Calculated properties

[HSE06 band edges on the r2SCAN+rVV10 line-up] shorted capacitor of wurtzite Al0.67Sc0.33N (0001) on Mo(110) and under Ru(0001), 8 cation planes thick, ordered alloy with zigzag chains of the rarer cation, bcc Mo and hcp Ru strained to fit the film, abrupt single-domain model, polarized toward the top interface (remark: this method missed its lab check): φ_Bn at the interface where P points from the electrode into the film = 1.41 eV, electron Schottky barrier height with polarization pointing toward the interface = 1.94 eV, hole Schottky barrier height with polarization pointing away from the interface = 2.86 eV, Φ_p (P pointing toward the interface) = 2.33 eV
[LC-ωPBE-D3(BJ)/SMD//B3LYP-D4] aqueous oxidation of the Si-H bond of Si-H at a corner of a ten-atom cage cut from silicon and capped with H, as on a (111) face (a cluster model of silicon) by H2O2 with F⁻, 3 further explicit waters, etchant at 1 mol/L, its parts already together, multistep oxidation (remark: this method missed its lab check): ΔG(separated reactants → reactant complex) at 25 °C = 21.4 kJ/mol, Gibbs energy change at 25 °C on going from the separated reactants to transition state 1 (Si-O formation accompanied by 2 H transfers) = 91.0 kJ/mol, relative Gibbs energy of the intermediate adduct (25 °C, separated reactants taken as zero) = 84.2 kJ/mol, free energy of the second transition state (H–O bond forming, Si–H and O–O bonds breaking, hydrogen transfer) with respect to the isolated reactants at 25 °C = 157.1 kJ/mol, Gibbs energy ΔG of the post-reactive complex relative to the reactants at infinite separation (25 °C) = -385.9 kJ/mol
[r²SCAN] Ti2AlC [P63/mmc], MAX-phase structure, in shear on (0001) along [2-1-10], other stresses relaxed: normal strain ε_n across the shear plane at γ = 15.8% = 1.8 %, normal strain ε_n across the shear plane at γ = 17.5% = 2.1 %
[rev-vdW-DF2//r2SCAN+rVV10] GaAs(110) with one OH on each top Ga and one H on each top As, etch step *Ga + *OH + HCl(g) → *Ga-Cl + H2O(g) (HCl turning OH into H2O), 1.35 nm² cell (remark: not checked against measurements; a higher saddle may lie on the way; the saddle covers only a later part of the step; the surface is metastable, as it has a lower form): activation barrier relative to the initial state = 0.12 eV, ΔE_TS (relative to the separated reactants) = -0.73 eV, overall barrier including desorption (largest rise from any state to a later one) = 0.50 eV